Simulation summary

crystal, symmetry, functional, mean atomic volume [Å^3/atom]
tetragonal CdAg₂SiTe₄, "I-42m, tetragonal", r2SCAN, 31.6
Zn3V2O8, Cmce, r2SCAN, 11.1